formula & space group & case & method & unpaired electrons (charge +1) & unpaired electrons (charge 0) & unpaired electrons (charge -1) \\
\hline
tetragonal ZnAs₂ & P4₃2₁2, tetragonal & V_{As} center, site 8b, x/a = 0.0, y/b = 0.98, z/c = 0.87 & r²SCAN with HSE06 band edges & 0.00 & 1 & 0.00 \\